First-principles data

Crystal, Space group, System, Method, Remark, Result, expt.
palladium diarsenide(001) slab, C2/c, 8.0 Å slab, LDA, -, work function Φ 5.0 eV, -
rock-salt TiN, Fm-3m, "(001) surface, 4.2 Å film", PBE, -, work function Φ 2.5 eV, TiN (Fm-3m): work function 4.6 eV
t-lanthanum niobate(001) slab, -, 8.8 Å slab, PBE, -, E_vac − E_VBM 6.9 eV, -
rock-salt barium sulfide(110) slab, Fm3̄m, 6.8 Å slab, PBEsol+D3(BJ), -, EA 2.3 eV, "BaS (cubic, Fm-3m): electron affinity 0.84 eV (800 K)"
WMoGe2Si2, C2/m, -, PET-OMat-S (machine-learned potential), -, lowest optical phonon frequency at Γ (imaginary shown as negative) 130.1 cm^-1, -
InGaO₃(112̄0) slab, R3c, 10.5 Å slab, PBEsol, -, EA 5.6 eV, -
ordered VCl₁.₅Br₁.₅, -, "S_{Cl} center in a sheet, doped with 16.7% sulfur", r2SCAN, "doubtful: the cells may differ in a second way, such as a distortion that only some of them made, so their differences needn't come from the stated change", EA 6.2 eV, -
Li₄Ag₄S₃O, Imm2, -, PBE, doubtful: the cell and its end members may not have kept one structure, "E_mix (ref. LiAgO and LiAgS, both I4/mmm) 37.14 meV per atom", -
Co₃Ag, I4/mmm, -, PBE, -, calculated bandgap 0.0 eV, -
hafnium oxide(001) slab, Pbca, 5.1 Å slab, PBE, -, surface formation energy 1.5 J m⁻², -
Ga2TeSe, P-6m2, "Ge substituting for Ga (next to 1 Ga and 3 Te), 1 in 16", PBEsol+D3(BJ), -, calculated HOMO-LUMO gap 0.000 eV, -
Al₄HfZrC₅, Cm, "Ge_{Al} center (site 2 of 4), 1 out of 12", PET-OMat-S (machine-learned potential), -, substitution energy E_sub 0.7 eV, -